DFT-PBEsol run on Cd3CuTh8 (P422, #89), Au substituting for Cd (site 3 of 3), 1 in every 6 substituted finished: density of states within about 0.4 eV of the Fermi level = 1.222 states/eV per atom
rev-vdW-DF2 run on CsOs2O6 (Fd-3m), neutral Os vacancy, 36-atom cell (remark: doubtful: the average over energy may be far from the value at the Fermi level itself, and can even change the other way) finished: density of states within about 0.4 eV of the Fermi level = 0.476 states/eV per atom